C4H4TlI3N2 [P-1] (under 2 GPa pressure) was studied in HSEsol, where its calculated electronic band gap equals 2.46 eV. Within r2SCAN+rVV10, ordered Sn0.375Si0.625C [P3m1] (under 1.5 GPa pressure) is found to have a calculated electronic band gap of 0.00 eV. N3Y4 [R-3m] was studied in rSCAN, where its calculated electronic band gap equals 0.00 eV. Within MS2, h-BN [P63/mmc] (biaxial ε_∥ = -1.5%, (0001) plane) is found to have a calculated electronic band gap of 4.06 eV. When unstrained BN (hexagonal, P63/mmc) is measured, the band gap is 5.96 eV (indirect). LaMnOTe2 [C2/m] was studied in hybrid DFT (HSE06), where its calculated electronic band gap equals 0.00 eV. Within HSE06+D3(BJ), C12F8N4S2 [C2/m] (under 1.5 GPa pressure) is found to have a calculated electronic band gap of 0.79 eV. Within BEEF-vdW, Ir4Pt6Ni2CuAu3 [P1] (at 1.5 GPa) is found to have a calculated electronic band gap of 0.00 eV. C2SeSn4Te [P-6m2] was studied in PBEsol+SOC, where its calculated electronic band gap equals 0.00 eV. B-O5Ta2 [C2/c] (uniaxially strained by +2.25% along [100]) was studied in evGW0@r2SCAN, where its calculated electronic band gap equals 4.70 eV. Measurements on unstrained O5Ta2 (phase not stated) find a band gap of 4.0 eV. InPPd2Zr2 [I-42d] (biaxial ε_∥ = +0.75%, (100) plane) was studied in DFT-PBEsol, where its calculated electronic band gap equals 0.46 eV. Within HSE06+D3(BJ), C2N2S2Se [Pnma] (+3.6% (001) biaxial strain, out-of-plane dimension fixed) is found to have a calculated electronic band gap of 3.31 eV. LuPO4 [I41/amd] (on the lattice of LuSbO4) was studied in vdW-DF-C09, where its calculated electronic band gap equals 3.94 eV. Within HSE06+D3(BJ), As2S2Se [R-3m] (in the Sc2S2Se lattice) is found to have a calculated electronic band gap of 0.94 eV. Experimentally, unstrained As2S2Se (amorphous) has an optical gap of 2.1 eV. Within HISS, Y6Au4AlGa [Fmmm] is found to have a calculated electronic band gap of 0.00 eV. As2Ba2MnNNi [P1] (up-up-down magnetic order) was studied in HISS, where its calculated electronic band gap equals 0.00 eV. Pd5Ti3 [P4/mmm] (uniaxially strained by +2.4% along [100]) was studied in HSE03, where its calculated electronic band gap equals 0.00 eV.